ScTm2Li3Se6 in No. 12 / r2SCAN meta-GGA / electron effective mass: 0.54 m_e